DFT results

Calculations on monoclinic C6H6BClO2 (space group P2_1/c, no. 14) with r2SCAN + SOC yield a valence spin splitting of 0.00 meV, a valence spin splitting coefficient α of 0.00 eV Å, a conduction spin splitting of 0.00 meV and a conduction spin splitting coefficient α of 0.00 eV Å.